DFT results

Crystal; Space group; Functional; Formation energy [eV/atom]; lab value
Sb2S3; No. 166; r²SCAN; -0.22; Sb2S3 (amorphous): formation enthalpy = -35.2 kcal/mol (298 K, orange form)